{"compound": "Mo2WS6", "space_group": "Cm", "system": "-1.5% biaxial strain in the (001) plane", "method": "PBE+D3(BJ)", "longest W bond length in the first coordination shell [angstrom]": 2.393, "out-of-plane strain ε⊥ for the (001) orientation [%]": 0.814}
{"compound": "GeSi9", "space_group": "Cm", "system": "+2% uniaxial strain along [010], other dimensions held", "method": "LAK", "conduction-band effective mass [mₑ]": 0.31}
{"compound": "HfRuPb2O6", "space_group": "I4/m", "method": "SCAN", "remark": "doubtful: it includes the strain energy of another functional's geometry", "E_f [eV/atom]": -1.98}
{"compound": "AlB3As4", "space_group": "Imm2", "method": "GFN1-xTB (tight binding)", "N(E) within ~0.4 eV of EF [states/eV per atom]": 0.154}
{"compound": "TiTa2HfSi4", "space_group": "Pmmm", "method": "PBE", "N(E) within ~0.2 eV of EF [states/eV per atom]": 0.479}
{"compound": "NbTi3", "space_group": "I4/mmm", "method": "MS2", "remark": "doubtful: it includes the strain energy of another functional's geometry", "E_f [eV/atom]": 0.09}
{"compound": "HgSr", "space_group": "Pm-3m", "method": "PBE+D3", "bulk modulus K [GPa]": 31}
{"compound": "VCaBaO4", "space_group": "I4mm", "method": "LDA", "N(E) within ~0.2 eV of EF [states/eV per atom]": 0.358, "spin polarization near the Fermi level [%]": 80.36, "largest local spin magnetic moment μ_spin [μ_B]": 0.549}
{"compound": "lead telluride (PbTe)", "space_group": "Fm-3m", "system": "at 4 GPa", "method": "PBEsol", "Voigt-Reuss-Hill Poisson ratio ν_VRH": 0.280, "longitudinal sound speed in the polycrystalline material [km/s]": 3.426, "polycrystalline transverse sound velocity [km/s]": 1.894, "elastic-constant Debye temperature TD [K]": 200.0, "lab value": "PbTe (Fm-3m) at ambient pressure: Poisson's ratio 0.28 (300 K, ultrasonic pulse-echo), Debye temperature 135.9 K (diffraction, average of cation and anion sublattice values from atomic displacements, laboratory powder XRD); PbTe (NaCl type, Fm-3m) at ambient pressure: longitudinal speed of sound 2900 m/s; PbTe (rock-salt, Fm-3m) at ambient pressure: transverse speed of sound 1610 m/s (ultrasonic)"}
{"compound": "Pb2MgSe2Te", "space_group": "Immm", "method": "r2SCAN", "volume [Å³ per atom]": 28.2}
{"compound": "VThB4", "space_group": "Cmmm", "method": "BLYP", "calculated E_gap [eV]": 0.00}
{"compound": "Sn2Ge2SeSTe2", "space_group": "Pm", "system": "-3% biaxial strain in the (001) plane", "method": "LDA", "volume [Å³ per atom]": 24.4}
{"compound": "Si3CGe2", "space_group": "P3m1", "system": "-1% biaxial strain in the (10-10) plane", "method": "PET-OMAD-S (machine-learned potential)", "volume [Å³ per atom]": 17.0}
{"compound": "KYAg10", "space_group": "P6/mmm", "method": "PBEsol", "unit-cell parameter a [angstrom]": 5.528, "c lattice constant [angstrom]": 9.164, "density ρ [g/cm3]": 8.263, "mean nearest-neighbour distance [angstrom]": 2.844, "shortest K–X distance (X in the first shell) [angstrom]": 3.191, "longest K bond length in the first coordination shell [angstrom]": 3.604}
{"compound": "aluminum monosulfide (AlS)", "system": "2D sheet, on the lattice of GaS", "method": "HSE06@PBE", "calculated direct gap Eg,dir [eV]": 3.554}
{"compound": "ScTiO3", "space_group": "R3c", "system": "on the lattice of TiInO3", "method": "LDA", "total magnetic moment per atom [μB per atom]": 0.15}